A film with its surfaces parallel to the (110) planes of AuBi (thickness ≈ 10 Å, Ag substituted for the outermost Au) was studied in r2SCAN, where its work function φ equals 4.37 eV.
Within HSE06, the (100) Co₂WSi₂ surface in I4/mmm (7.0 Å thick layer) is found to have a work function φ of 5.11 eV.